[rev-vdW-DF2] trigonal TiMoSSe3 (space group No. 156): formation enthalpy = -0.9 eV/atom
[PBE] orthorhombic calcium orthostannate (space group No. 55), -1.5% uniaxial strain along [001]: calculated energy gap = 2.8 eV [lab value: unstrained Ca2SnO4 (Pbam): band gap = 5.05 eV]
[RPBE] trigonal InGaBAs3 (space group No. 156): calculated energy gap = 0.0 eV
[optB88-vdW] zincblende SiGe, -0.8% biaxial strain in the (001) plane: volume per atom = 22 Å³/atom